First-principles data

the c-BN(110)–ErBi interface was studied in r2SCAN with HSE06 band edges (remark: this method failed its lab check; 4f levels left out), where its electron barrier equals 2.35 eV and its hole barrier equals 3.44 eV. the Ag(001)/RuO2(101) interface was studied in r2SCAN+rVV10, where its work of separation equals 1.41 J/m², its work of adhesion (at most twice the metal's surface energy) equals 1.41 J/m², its contact angle equals 85 degrees and its spacing equals 1.90 Å.